We ran PW91 on a two-dimensional (2D) nanosheet of HfSeTe and found that its CBM depth below vacuum is 5.2 eV.
We ran GGA-PBEsol on a two-dimensional (2D) nanosheet of ordered Cd0.5Zn0.5Br2 (on the lattice of CdZnCl4) and found that its CBM depth below vacuum is 3.3 eV.
When a two-dimensional (2D) nanosheet of Bi2Te3 is calculated with RPBE, the CBM depth below vacuum is 4.4 eV.
When a two-dimensional (2D) nanosheet of Sn3SO6 is calculated with PBE0@PBE, the CBM depth below vacuum is 2.8 eV.
We ran r²SCAN on a two-dimensional (2D) nanosheet of SnPtS2Te2 (remark: doubtful) and found that its CBM depth below vacuum is 4.3 eV.
When a two-dimensional (2D) nanosheet of CdGeI4 is calculated with GGA-PBE, the CBM depth below vacuum is 4.1 eV.
When a two-dimensional (2D) nanosheet of BN is calculated with GGA-PBEsol, the CBM depth below vacuum is 1.2 eV.
When a sheet of BiCl3 is calculated with DFT-LDA, the CBM depth below vacuum is 4.5 eV.